DFT results

LuBiCl6 (C2); r2SCAN+rVV10; maximum phonon frequency 270 cm^-1; maximum ωLO(Γ) 267 cm^-1; average phonon wavenumber 145 cm^-1; Debye temp. (from avg. phonon frequency) 277 K; max. phononic bandgap width 38 cm^-1; zero-point energy 26.9 meV atom⁻¹
In7AlSb8 (F-43m); r2SCAN+rVV10; maximum phonon frequency 292 cm^-1; maximum ωLO(Γ) 291 cm^-1; average phonon wavenumber 127 cm^-1; Debye temp. (from avg. phonon frequency) 245 K; max. phononic bandgap width 86 cm^-1; zero-point energy 23.7 meV atom⁻¹
cubic Ag2O (No. 224); r²SCAN (remark: may be too low, without LO-TO splitting); maximum phonon frequency 550 cm^-1
CrN (No. 194); r²SCAN; maximum phonon frequency 691 cm^-1; average phonon wavenumber 423 cm^-1; Debye temp. (from avg. phonon frequency) 812 K; max. phononic bandgap width 0 cm^-1; zero-point energy 78.7 meV atom⁻¹; heat capacity per unit mass at constant volume and 298 K 0.533 J g⁻¹ K⁻¹